Simulation summary

HSE06 gives BaCaTe2 in P4/mmm a volume of 38.6 Å³/atom.

PET-OMAD-S (machine-learned potential) gives Cu₂PdZn₄ in I4/mmm, #139 a formation energy of -0.17 eV/atom.

HSE06 predicts that TlPbI₃ in R3̄, #148 (remark: without LO-TO splitting) has a highest zone-center phonon frequency of 95 cm-1.

PBEsol gives TaVSi₂P₂ in P4mm, #99 (at the lattice parameters of TaVSi₂As₂) a lowest optical phonon at the zone centre (negative if imaginary) of 116.4 cm⁻¹.